DFT results

At the DFT-HSE06 level, tantalum in an interstitial position (Ta_{i}) in monoclinic hafnia (spin-1/2 center with charge -2 and roughly C1 symmetry) (remark: this charge is never the stable one) shows a spin population summed over all Hf atoms of 0.19 electrons, a spin population summed over all O atoms of 0.31 electrons and a spin population summed over all Ta atoms of 0.51 electrons.